Cs5Sr2As3 (space group I4/mmm), -0.75% biaxial strain in the (100) plane | WC | strain energy per atom: 0.420 meV atom⁻¹ | average in-plane stress (σ_xx + σ_yy)/2 (tensile > 0): -0.237 GPa
Mn1 S2 (space group Pa-3) | PBEsol | formation energy per atom: -0.62 eV atom⁻¹; vs expt.: Mn1 S2 (hauserite, Pa-3): formation enthalpy = -223.8 kJ/mol, or -0.7732 eV/atom (298.15 K)